First-principles data

Q: What does PBEsol give for KNaZnSe2 (C2/c)?
A: The lowest Γ-point phonon frequency excluding acoustic modes (imaginary reported as negative) is 42.94 cm-1.

Q: What does r2SCAN give for the (110) surface of TaTcIrAl (F-43m) (8.7 Å film)?
A: The computed energy gap is 0.00 eV.

Q: What does LDA give for a (100)-oriented TaCo<sub>2</sub>Ni surface (I-4m2) (9.0 Å film) (remark: doubtful: it includes the strain energy of another functional's geometry)?
A: The surface energy γ is 3.30 J m-2.

Q: What does r²SCAN+rVV10 give for manganese substituting for arsenic (Mn<sub>As</sub>) (6-fold site) in diarsenic triselenide (C2/m) (1 in 12)?
A: The total spin magnetic moment of the cell is 4 μB and the largest atomic spin magnetic moment is 3.886 μB.

Q: What does LDA give for the (110) surface of VW2GeSi5 (I4mm) (4.5 Å film) (remark: doubtful: it includes the strain energy of another functional's geometry)?
A: The surface energy γ is 2.48 J m-2.

Q: What does SG4 give for a neutral N interstitial in Hf3TiC2N2 (C2/m) (48-atom cell)?
A: The density of states within about 0.4 eV of the Fermi energy is 0.286 states/eV per atom.

Q: What does r²SCAN+rVV10 give for tin substituting for antimony (Sn<sub>Sb</sub>) in Sc<sub>4</sub>CuC<sub>2</sub>Sb (P-6m2) (1 in 4) (remark: doubtful: the cells may differ in a second way, such as a distortion that only some of them made, so their differences needn't come from the stated change)?
A: The density of states within about 0.4 eV of the Fermi energy is 0.463 states/eV per atom.

Task: estimate the r2SCAN result for the (11-20) surface of BaPbF6 (R-3) (3.7 Å film).
Answer: E<sub>vac</sub> − E<sub>CBM</sub> 5.18 eV

Task: estimate the PBEsol result for a (10-10)-oriented Y<sub>2</sub>Co<sub>3</sub>Ge surface (P6<sub>3</sub>/mmc) (4.5 Å film).
Answer: surface energy γ 1.55 J m-2

Q: What does PBEsol give for a slab cut parallel to the (100) plane of La<sub>2</sub>Pd<sub>2</sub>Sn (about 12 Å thick (on the ordered crystal's own axes), with Sm for the outermost La)?
A: The density of states within about 0.2 eV of the Fermi energy is 1.713 states/eV per atom, the spin polarization around the Fermi energy is 71.86 % and the largest atomic spin magnetic moment is 5.677 μB.

Task: estimate the PBEsol result for a (100)-oriented BaSr<sub>2</sub>RhO<sub>5</sub> surface (Immm) (3.8 Å film).
Answer: total magnetic moment per atom 0.11 μB/atom

Q: What does TASK give for Pd<sub>2</sub>AuSe<sub>3</sub> (P-3m1)?
A: The density of states within about 0.4 eV of the Fermi energy is 0.309 states/eV per atom.

Task: estimate the BEEF-vdW result for a (100)-oriented MgZn<sub>4</sub>S<sub>4</sub>Se surface (Imm2) (7.7 Å film).
Answer: E<sub>vac</sub> − E<sub>VBM</sub> 6.20 eV

Q: What does WC give for a (001)-oriented K<sub>2</sub>TlBr<sub>3</sub> surface (Immm) (20.9 Å film) (remark: doubtful: it includes the strain energy of another functional's geometry)?
A: The surface energy γ is 0.20 J m-2.

Task: estimate the r2SCAN result for cadmium substituting for indium (Cd<sub>In</sub>) (site 1 of 3) in Au<sub>4</sub>In<sub>7</sub>Bi (P-43m) (1 in 14).
Answer: unit-cell parameter a 6.637 angstrom, mean dopant-site bond length (CN = 4) 2.917 angstrom and per-atom volume change ΔV/V<sub>0</sub> -0.509 %

Q: What does r²SCAN+rVV10 give for a neutral cobalt-site vacancy (V<sub>Co</sub>) (site 3 of 3) in Co<sub>3</sub>Ni<sub>5</sub> (Pmm2) (32-atom cell)?
A: The density of states within about 0.4 eV of the Fermi energy is 1.024 states/eV per atom, the spin polarization around the Fermi energy is -72.80 %, the total spin magnetic moment of the cell is 35.44 μB and the largest atomic spin magnetic moment is 2.032 μB.